We ran r2SCAN+rVV10 + transition-state theory with a kT/h prefactor on an O vacancy near the interface of amorphous Al2O3 on monolayer MoS2 (2.1 Å into the amorphous Al2O3 from interface 1, total charge 0, reaction: the O vacancy + H2 → 2 H on its cations) (remark: one path at one site in one model; may include a change elsewhere in the stack; not checked against measurements) and found that its log10 of the zero-point-corrected forward rate per second (at 125 °C) is 8.8, its log10 of the zero-point-corrected forward rate per second (at 400 °C) is 10.7, its log10 of the zero-point-corrected reverse rate per second (at 125 °C) is -3.8 and its log10 of the zero-point-corrected reverse rate per second (at 400 °C) is 3.3.